DFT (PBE) predicts that In4Ga4Se6TeS [Amm2] (+2% uniaxial strain along [010]) has a lattice constant a of 6.416 Å, a lattice constant b of 11.84 Å, a lattice constant c of 11.54 Å, a density of 5.197 g/cm³, a mean distance to the nearest neighbour of 2.630 Å and a shortest distance from S to its first shell of neighbours of 2.330 Å.